First-principles data

Task: estimate the r2SCAN result for orthorhombic Ag2Y2Ba2S4TeSe (Amm2, orthorhombic).
Answer: formation energy -1.79 eV/atom

Task: estimate the AM05 result for monoclinic ordered Si0.5Ge0.125Sn0.375 (P2, monoclinic) (uniaxially strained by +2.4% along [001], zero transverse strain).
Answer: N(E) within ~0.2 eV of E_F 0.040 states/eV per atom, E_strained − E_unstrained 4.559 meV per atom and σ_uniaxial (tensile > 0) 2.372 GPa

Q: What does PET-MAD-S 1.6+D3(BJ) (machine-learned potential) give for Rb2SnCl2Br4 (C2/m)?
A: The G_H is 7.54 GPa, the Young's modulus (Voigt–Reuss–Hill average) is 19.61 GPa, the Poisson's ratio (Hill) is 0.300, the polycrystalline P-wave velocity is 2.575 km s⁻¹, the polycrystalline transverse sound velocity is 1.376 km s⁻¹ and the Debye temperature (elastic) is 144.9 K.

Task: estimate the rigid-ion Morse (force field) result for tetragonal Zr3GeO8 (I-42m, tetragonal) (+1% isotropic strain within the (110) plane).
Answer: E_strained − E_unstrained 2.183 meV per atom and average in-plane stress (tensile positive) 3.061 GPa

Task: estimate the r2SCAN result for orthorhombic SrO2 (strontium dioxide) (Cmcm, orthorhombic) (using the CaO2 cell parameters).
Answer: lowest Γ-point phonon frequency excluding acoustic modes (imaginary reported as negative) -87.01 1/cm

Q: What does EAM (force field) give for tetragonal Cu2AgNi (P4mm, tetragonal)?
A: The lowest Γ-point phonon frequency excluding acoustic modes (imaginary reported as negative) is 91.18 1/cm.

Q: What does optB86b-vdW give for trigonal ordered MoSe1.25Te0.75 (P3m1, trigonal)?
A: The conduction-band effective mass is 0.74 m_e.

Q: What does PBEsol give for cubic Ca2SiGeO6 (Fm-3m, cubic) (using the Sr2SiGeO6 cell parameters) (remark: without LO-TO splitting)?
A: The highest-frequency Γ mode without LO–TO splitting is 817 1/cm.